First-principles data

Compound, Space group, System, Method, Remark, Result
Ge on Si's site with added H near the interface of nitrided SiO2 on the polar faces of 4H-SiC, -, "3.2 Å into the 4H-SiC from interface 1, the Si face, (0001), of 4H-SiC against nitrided SiO2", TASK, one site in one model; shallow levels aren't counted, stable charge with the Fermi level at the VBM of 4H-SiC 1 e; stable charge with the Fermi level at the CBM of 4H-SiC -1 e
second transition state in the aqueous cleavage of the Si-Si bond of Si(SiH3)(OH)2-SiH3 (a cluster model of silicon) by HF2⁻, -, "6 further explicit waters, etchant at 1 mol/L, associative path; at this point: Si-Si breaks", ωB97M-V/SMD//B3LYP-D4, -, Si-Si Wiberg bond order (bond to the leaving group) 0.21; intrinsic atomic orbital charge on the central Si 1.49 e; intrinsic atomic orbital charge on the leaving Si -0.24 e
H-covered GaN(000-1), -, "reaction NH2(g) + H* → NH3(g) (abstraction by a radical) at a surface N atom, H on three top atoms in four, 1.05 nm² cell", r2SCAN+rVV10, -, N-H distance at the transition state (a bond that the reaction forms) 1.26 Å; N-H distance at the transition state (a bond that the reaction breaks) 1.25 Å; lower bound on the transition state's imaginary frequency 1479 cm-1
Ru(0001) with no preadsorbed species, -, "band of the bend of CH bonded to two C and Ru (the 6th highest in wavenumber of 6 such; 2 modes per cell) at the reacting site before the step C5H5* + H* → CpH (earlier: CpH dissociates at a bond to H), 1.0 nm² cell", r2SCAN+rVV10, such values missed their lab check in r2SCAN+rVV10, harmonic wavenumber (intensity-weighted mean) 737 cm-1
BAs (F-43m) with Mg on 6.25% of the B sites (2.3×10²¹ cm⁻³), -, "periodic array of neutral dopants, at the undoped r2SCAN lattice, no spin-orbit coupling", HSE06 on r2SCAN geometries, not checked against measurements, shift of the valence band edge on doping (aligned at the host's cores) 0.492 eV; spectral weight kept by the valence band edge 76 %; share of the valence band edge on Mg 2.7 %; shift of the conduction band edge on doping (aligned at the host's cores) 0.144 eV; spectral weight kept by the conduction band edge 91 %; share of the conduction band edge on Mg 1.6 %
Mo, "Im-3m, no. 229", "iridium atoms randomly occupying molybdenum lattice sites, 12.0 per 100 lattice sites", r2SCAN on PBEsol geometries, -, rough share of the projected density of states at the Fermi level (on Mo) 84 %; rough share of the projected density of states at the Fermi level (on Ir) 16 %
a-InGaZnO (In:Ga:Zn = 3:1:1), -, "Ga atom (bonded to 5 O; 2.96 Å from the defect) at interstitial H (charge +1; as a hydroxyl; nearest metals In at 2.4 Å, Zn at 2.6 Å, In at 2.6 Å, In at 2.9 Å and Ga at 3.0 Å)", r2SCAN, "not checked against measurements; a learned potential made the glass; without the cell's charged background, about 0.2 eV higher per unit of positive charge; with the core hole its sign may differ", initial-state Ga 1s binding-energy shift (relative to its element's mean in the defect-free film) 0.14 eV; initial-state Ga 1s binding-energy shift (relative to the same atom without the defect) 0.04 eV
α-cristobalite SiO2(101) with 4.9 single silanols per nm², -, "loss peak (mostly the bend of OH bonded to Hf and Si) in the infrared difference spectrum (after less before, reacting groups only, field normal to the surface, 20 cm-1 line width) of the step O-HfCl3* + H → O-HfCl2* + HCl (earlier: HfCl4 binds at O-H and loses Cl as HCl), 1.6 nm² cell", r2SCAN+rVV10, such values missed their lab check in r2SCAN+rVV10; the product may have lower forms, harmonic wavenumber 1136 cm-1